DFT results

| compound | space group | theory | result |
|---|---|---|---|
| Cs3CaIn2Br9 | P-3m1 | r²SCAN+rVV10 | avg. Bader vol. (Cs) 41.6 Å3; avg. Bader vol. (Ca) 13.3 Å3; avg. Bader vol. (In) 19.2 Å3; avg. Bader vol. (Br) 40.4 Å3 |
| Rb2Ag2ZrTeS3 | P1 | r²SCAN+rVV10 | Vzz at the Zr nucleus 2.84 ×10²¹ V/m²; EFG asymmetry (Zr) 0.11; size of the Zr NMR quadrupolar coupling CQ 12.1 MHz; max. NQR freq. (Zr) 3.61 MHz; Vzz at the Te nucleus 16.2 ×10²¹ V/m²; EFG asymmetry (Te) 0.93 |
| MnRh3Al4 | Pmmm | r2SCAN | per-atom electron population of the occupied Mn(3d) states 5.8; mean energy of the filled manganese 3d states measured from the Fermi level -2.75 eV; per-atom electron population of the occupied Rh(4d) states 8.5; mean energy of the filled rhodium 4d states measured from the Fermi level -3.43 eV; per-atom electron population of the occupied Al(3p) states 2.1; mean energy of the filled aluminum 3p states measured from the Fermi level -4.52 eV |
| VAsO2 | C2/m | HSE06 | calculated energy gap 0.00 eV |